Calculated properties

Task: estimate the PBEsol result for monoclinic HfO₈Ti₂Zr (space group P2, no. 3).
Answer: a-axis lattice constant 5.468 Å, b-axis lattice constant 5.481 Å, unit cell dimension c 5.745 Å, density ρ 5.390 g/cm³, mean nearest-neighbour distance 1.946 Å and angle β between the conventional lattice vectors a and c 118.0 °

Task: estimate the PBEsol result for zinc-blende Sn₀.₅Ge₀.₅.
Answer: a-axis lattice constant 6.112 Å, density ρ 5.567 g/cm³, mean nearest-neighbour distance 2.646 Å and average bond length from Sn to its 4 closest atoms 2.646 Å